Simulation summary

- hydroxylated m-HfO2(-111) with 2.3 terminal OH, 2.3 bridging OH and 2.3 H2O per nm², O atom (bonded to Ru, and to Hf of the surface) of intact adsorbed RuO4, adsorbate coverage of 0.76 per nm²: r²SCAN on r²SCAN+rVV10 geometries (remark: a bond of the surface opens) O Bader charge (ground state) -0.83 e
- quartz (SiO2) (P3_221, no. 154), zirconium-zirconium pair (Zr_Si–Zr_Si), net spin moment: 1 μB for charge +1, 0 μB for charge 0: HSE06 (remark: it has rearranged away from the named sites; the pair isn't bound at some charges; from an extrapolated curve; such values missed their lab check) ΔE_rel at q = +1, initial geometry q = 0 1.75 eV
- oxygen impurity at the Σ5 (210)[001] symmetric tilt boundary in fcc iridium, interstitial site, solute coverage 1.21 atoms/nm²: PBEsol+SOC + Landauer transport (remark: the same calculation in r2SCAN missed its lab check on pure metals' clean boundaries; may not be converged) RA_doped − RA_clean 0.066 fΩ m², AR 0.564 fΩ m², electron reflection coefficient R (mean) 52.5 %, specific Landauer conductance (per unit area) 0.9295 ×10¹⁵ S/m²
- 2H-MoS2 (P63/mmc), interstitial Au: HSE06 (remark: a lower state may be missing; spin-orbit coupling matters here, and is left out; less sure for a partly filled d or f shell; a charge may not be stable; this method missed its lab check) charge-state transition level (0/1−) referenced to the VBM 1.29 eV, charge-state transition level (0/1−) under the CBM 0.06 eV
- amorphous Ga2O3, O atom (neighbours Ga at 1.84 Å (which has 4 O), Ga at 1.86 Å (4 O), Ga at 1.98 Å (3 O); 2.16 Å from the defect) at an O vacancy (charge 0; the missing O was bonded to 3 Ga; nearest metals Ga at 1.4 Å, Ga at 1.6 Å, Ga at 2.3 Å, Ga at 3.1 Å and Ga at 3.6 Å): r²SCAN (remark: such values missed their lab check; a learned potential made the glass) ¹⁷O quadrupolar coupling constant C_Q 6.32 MHz, electric field gradient asymmetry parameter 0.26
- bare AlN(10-10), Cl atom (bonded to Si; one of 2 alike) of intact adsorbed SiHCl3, coverage 1.08 per nm²: HSE06 ΔSCF on r²SCAN+rVV10 geometries (remark: not checked against measurements; partly dissociated, with a bond stretched by over 18%; at best metastable, as a reacted form is lower) Cl 2p3/2 BE shift (reference: Cl attached to Si in SiHCl3 vapor) -1.81 eV
- Tm-doped tetragonal (P42/nmc) HfO2 with Tm on 6.25% of cation sites and compensating vacancies on 1.56% of O sites, no applied stress, one SQS realization with cell contents Hf30Tm2O63: r²SCAN+rVV10 average Born effective charge of Tm 3.95 e, average Born effective charge of Hf 5.25 e, average Born effective charge of O -2.63 e
- hexagonal La2O3 (P-3m1, no. 164), hydrogen-silicon pair (H_i–Si_La), charge +2, atom: Si with 4 O at 1.65 to 1.67 Å, part of the defect: r²SCAN ΔSCF (remark: such values missed their lab check; the frozen core may make Si's shifts 10 to 20% too large) ΔEB(Si 2p) relative to Si_La (q = +1) 0.11 eV, initial-state component of the Si 2p XPS chemical shift, referenced to silicon substituting for lanthanum in the +1 charge state 0.10 eV, final-state screening term in ΔEB(Si 2p) relative to Si_La(q = +1) 0.01 eV
- Al substituting for Si at the coincidence interface of tetragonal MoSi2(110) with β-Si3N4(0001), one solute atom per 0.53 nm², matched at 3:1 surface cells, rotated by 29.9°, Si3N4 strained by 3.1% and 2.8%: r²SCAN (remark: not checked against measurements; an idealized interface, with no sites tried inside the Si3N4) ΔE_seg for the lowest-energy segregation site, bulk MoSi2 substitutional reference (negative = attractive) -0.08 eV
- MgO (Fm-3m), B on Mg's site next to Sc on Mg's site, in its lowest form at each charge: DD-r²SCAN (remark: not checked against measurements) relaxation volume of the defect with charge +1, electron chemical potential at the VBM 5.6 Å3, Ω_rel for q = +1 with EF at the conduction-band minimum 16.0 Å3
- gaseous MePO3H2, name: methylphosphonic acid: binary-encounter-Bethe (BEB) theory on G0W0 levels//ωB97X-D3(BJ) (remark: this method missed its lab check) maximum total ionisation cross section by electron impact 11.1 Å²
- initially bare Mo(110), then modified (added Cl: 4.8 per nm²), recoil ejection of Mo from the surface, kick along the outward normal to the Mo atom, which has 10 Mo-Mo and 2 Mo-Cl bonds to the surface and lies 1.82 Å below the highest atom, 0.84 nm² cell at 0 K: r²SCAN molecular dynamics (remark: not checked against measurements) estimated outward translational energy of the desorbed Mo atom after a recoil of 9.989 eV 0.04 eV
- entrance-channel complex of the gas-phase MoO(OH)2Cl2 + H2O → MoO(OH)3Cl + HCl protolysis, spin multiplicity 1: ωB97X-D3(BJ) separation of the hydrogen and chlorine atoms between which the reaction forms a bond 2.69 Å, bond order (Mayer) of the H–Cl bond formed on going from reactants to products 0.00
- 3C-SiC (F-43m), C on Si's site next to O on C's site, 3C polytype, charge +1, C3v symmetry, local vibrational mode: the 2nd highest of 2, mostly of atoms other than the defect's C and O, 2-fold degenerate, in a phonon gap: PBEsol at r²SCAN's lattice (remark: its lab check passed, but had no case like this) harmonic frequency ω 685 cm⁻¹
- Pca2_1 Hf0.5Zr0.5O2 (100) slab in vacuum (6 cation layers), c-axis polar, Hf and Zr planes alternating, 1×2 supercell, no adsorbates, 2 In replacing Hf plus 1 O vacancy per 51 Å² cell, dopants in the mid-film layers: LDA on r²SCAN+rVV10 geometries (remark: not checked against measurements; the doped film is only metastable; includes a rearrangement of a face) In solution energy with bixbyite In2O3 as the In source and monoclinic HfO2 as the sink 0.739 eV per In
- amorphous In-Ga-Zn oxide (In:Ga:Zn = 2:1:3), Zn atom (bonded to 4 O; to 5 O without the defect; 3.71 Å from the defect) at an O vacancy with one H 3.7 Å away (charge +1; as H on metal; the missing O was bonded to 3 In and 2 Zn; the metals nearest to the vacant site are Zn at 2.2 Å, In at 2.2 Å, In at 2.3 Å, In at 2.5 Å and Zn at 2.5 Å): r²SCAN (remark: such values missed their lab check; a learned potential made the glass; the sign means little, as η is near 1) zinc-67 quadrupolar coupling C_Q -34.6 MHz, electric field gradient asymmetry parameter 0.95
- cubic AuAl2 (Fm-3m, no. 225), sodium incorporated on the aluminum sublattice (Na_Al): PBEsol on r²SCAN geometries (remark: not checked against measurements) dissolution energy of Na with elemental bulk Na and Al as reference states 1.33 eV
- gaseous Y(OEt)3, name: triethoxoyttrium: binary-encounter-Bethe (BEB) theory on Hartree-Fock orbitals with an ωB97M-V threshold (remark: not checked against measurements) total EI cross section (70 eV) 25.0 Å², total EI cross section (100 eV) 24.8 Å², total EI cross section (200 eV) 20.3 Å², total EI cross section (500 eV) 12.1 Å², total EI cross section (1000 eV) 7.41 Å²
- O(ads) on the (Si,Ti)-terminated (210) face of TiSi, axes b < c < a, the most weakly bound atom of an adsorbed layer of 10.3 O atoms/nm² (10 per cell), with the others left on the surface, most stable site: rev-vdW-DF2 perpendicular height of oxygen measured from the outermost atoms of the clean surface 0.29 Å, r(O–nearest Si) 1.72 Å, r(O–nearest Ti) 1.97 Å, distance d_O–O to the nearest neighbouring O of the overlayer 2.64 Å, AIM atomic charge q_O -1.40 e
- Ga-Zn-O in the amorphous phase (Ga:Zn at. ratio 1:2), O atom (bonded to 1 Ga and 2 Zn; 3.07 Å from the defect) at interstitial H (charge -1; as H on metal; nearest metals Ga at 1.6 Å, Zn at 2.9 Å, Zn at 3.1 Å, Ga at 3.2 Å and Zn at 3.4 Å): r²SCAN (remark: not checked against measurements; a learned potential made the glass; usually not the lowest form at this charge; without the cell's charged background, about 0.2 eV higher per unit of positive charge; with the core hole its sign may differ) O 1s BE shift (initial state only) vs. mean O BE of the defect-free film -0.18 eV, ΔEB(O 1s, initial state) with respect to the same site in the defect-free cell 0.02 eV
- SiH3SiH2SiH2(ads) on Mo3Si(110) (Si-term., 3.7 PF3/nm² preadsorbed), in-plane cell area 1.35 nm²: optB88-vdW//rev-vdW-DF2 (remark: the same calculation in rev-vdW-DF2 missed its lab check on clean surfaces) formation energy w.r.t. SiH4(g) + H2(g) -1.08 eV
- cubic HfC (Fm-3m, no. 225), Fe_i diffusion: r²SCAN (remark: not checked against measurements) 3D migration barrier 1.29 eV, formation energy of the highest transition state for Fe migration, referenced to bulk Fe 7.52 eV
- cubic ZrN (Fm-3m, no. 225), bismuth incorporated on the nitrogen sublattice (Bi_N): RPBE on r²SCAN geometries (remark: not checked against measurements) dissolution energy of Bi with bulk Bi and N2 as reference states 10.50 eV
- Hf(NMe2)4 adsorbed on Ge(111), with one Cl on each top Ge atom, coverage 0.80 per nm², intact: r²SCAN+rVV10 (remark: the gap nearly closes, so it's sensitive to the cell and method) slab deformation energy 0.03 eV, energy cost of distorting the adsorbate from its free geometry to its adsorbed geometry 0.12 eV, adsorbate-surface interaction energy E_int at the adsorbed geometry -0.75 eV, nonlocal dispersion contribution to the adsorption energy -0.52 eV